DFT results

CdCeCsSe₃ (Cmcm) / HSE06 / calculated lowest direct bandgap: 3.11 eV; vs observed: band gap = 2.4 eV (orthorhombic)
KSiON (Ima2) / HSE06 / calculated lowest direct bandgap: 4.69 eV
In4C4PH12ClF12 (R3m) / HSE06 / calculated lowest direct bandgap: 4.21 eV / calculated band gap including spin-orbit coupling: 4.16 eV
Mn₄Li₆TeF₁₂ (I-43m) / r2SCAN+U / calculated lowest direct bandgap: 3.94 eV
CdGa2ZrO6 (C2/c) / r2SCAN / calculated lowest direct bandgap: 3.44 eV
FeNa₃As₂ (Ibam) / r2SCANh / calculated lowest direct bandgap: 1.46 eV / density: 3.29 g/cc / energy relative to competing phases: 4 meV per atom
NiLu₂O₄ (P2₁/c) / r2SCAN+U / calculated lowest direct bandgap: 3.97 eV
MgNb2O4 (Pnnm) / HSE06 / calculated lowest direct bandgap: 2.24 eV
Be₁₁CN₆ (R3) / HSE06 / calculated lowest direct bandgap: 4.65 eV
AlScZn₂S₅ (R3m) / HSE06 / calculated lowest direct bandgap: 3.11 eV
Y2Mg3P4 (P21/c) / r2SCAN+rVV10 / calculated lowest direct bandgap: 0.09 eV
γ-Ge3N4 (Fd-3m) / HSE06 / calculated lowest direct bandgap: 3.49 eV / calculated band gap including spin-orbit coupling: 3.42 eV